{"formula": "Pt2NiCuAl6", "sg": "P3m1", "case": "neutral Pt interstitial, 30-atom cell, from the pure elements", "xc": "r2SCAN", "E_form [eV]": -1.7}